Crystal & Symmetry & Method & Result \\
\hline
hexagonal K$_3$Ta$_3$O$_6$(BO$_3$)$_2$ & #189 & DFT-r2SCAN & root-mean-square displacement of oxygen along the c axis at 298 K 0.126 Å; u$_{rms}$ of O perpendicular to c at 298 K 0.095 Å \\
rhombohedral TlErTe$_2$ & #166 & r2SCAN and r2SCAN+rVV10 & highest longitudinal-optic (LO) polar mode frequency 161 cm⁻¹ \\